Calculated properties

We ran a mean-field microkinetic model on RPBE//rev-vdW-DF2 (worse than guessing on published processes) on the thermal ALD process for CoSi₂ with Co₂(CO)₈ as the first precursor and SiH₃CH₃ as the second reactant on Co- and Si-co-terminated CoSi₂(110) (doses: 10 Pa for 2 s then 100 Pa for 10 s, with 5 s purges) (remark: this model missed its lab check; growth from the precursor alone may be false; the model has no sink for the precursor's carbon, so any that stays limits growth; saturation is unsure, as dense layers rebuild the surface; no growth of CoSi2, with solid C favoured; that may be false, as this functional puts deposition too far uphill) and found that its net Co growth per cycle (400 °C) is 0.050 atoms/nm² and its net Si growth per cycle (400 °C) is 0.10 atoms/nm².